{"compound": "Sb3B5N8", "space_group": "Pmm2", "system": "under 1 GPa pressure", "method": "rev-vdW-DF2", "electronic DOS in a window of about ±0.4 eV centered on the Fermi energy [states/eV per atom]": 0.329}
{"compound": "TaNb", "space_group": "Cmmm", "method": "MACE-MPA-0 (machine-learned potential)", "enthalpy of formation [eV/atom]": -0.01}
{"compound": "Zr4WC5", "space_group": "R-3m", "system": "under biaxial strain of +1% in the (0001) plane", "method": "PET-OMAD-S (machine-learned potential)", "average volume per atom [Å^3/atom]": 12.2}
{"compound": "Pt2Mo-type VNi2", "method": "PBEsol", "enthalpy of formation [eV/atom]": -0.26}
{"compound": "HfSnO4", "space_group": "P2_1/m", "system": "P21/m ordering, 60% unlike pairs", "method": "LDA", "total energy with respect to the P21/m configuration with 40% unlike-atom pairs [meV atom⁻¹]": 10.27}
{"compound": "HgZnSe2", "space_group": "P63mc", "method": "PBE", "remark": "doubtful", "shear modulus (VRH average) [GPa]": 17.27, "Hill Young's modulus EH [GPa]": 46.20, "C11 [GPa]": 68.10, "C12 [GPa]": 38.51, "C13 [GPa]": 31.89, "C33 [GPa]": 87.84}
{"compound": "Zn3Sn5O8", "space_group": "P4mm", "system": "in the Cd3Sn5O8 lattice", "method": "HSEsol", "calculated energy band gap [eV]": 1.01}
{"compound": "Zn5S3SeTe", "space_group": "R3m", "system": "under biaxial strain of -2.4% in the (0001) plane", "method": "Stillinger-Weber (force field)", "average volume per atom [Å^3/atom]": 21.9}
{"compound": "Ga3PAsSb", "space_group": "P3m1", "method": "PBE", "wavenumber of the lowest-lying optical phonon at the Brillouin zone centre (negative if imaginary) [cm^-1]": 45.21}
{"compound": "WNbMo2", "space_group": "P2/m", "method": "LDA", "average volume per atom [Å^3/atom]": 15.5}
{"compound": "Cd2ZnN2", "space_group": "I4/mmm", "method": "r2SCAN+rVV10", "electronic DOS in a window of about ±0.2 eV centered on the Fermi energy [states/eV per atom]": 0.080}
{"compound": "NbTaC", "space_group": "P3m1", "method": "PBE", "wavenumber of the lowest-lying optical phonon at the Brillouin zone centre (negative if imaginary) [cm^-1]": 144.1}